First-principles data

## Hf4S7Se (Cm), nanosheet, 2 ML
HSE06+D3(BJ) results
calculated lowest direct band-gap energy E_dir: 1.852 eV
directional harmonic mean hole mass ⟨1/m_h*⟩⁻¹: 0.254 m₀

## RuOsTe4 (P2/m), (110) surface, 12.8 Å film
HISS+SOC results
calculated lowest direct band-gap energy E_dir: 1.419 eV

## Cd3HgS3Se (Cm), (010) surface plane, film thickness 6.3 Å
HSEsol results
calculated lowest direct band-gap energy E_dir: 2.544 eV

## WMo2Se6 (Cm), sheet, 1 layer
HSE06@PBE results
calculated lowest direct band-gap energy E_dir: 1.968 eV